Simulation summary

crystal & symmetry & functional & lowest optical phonon frequency at Γ (imaginary shown as negative) [cm⁻¹] \\
\hline
RaPb2P2 & P-3m1 & PET-MAD-S 1.6 (machine-learned potential) & 51.68 \\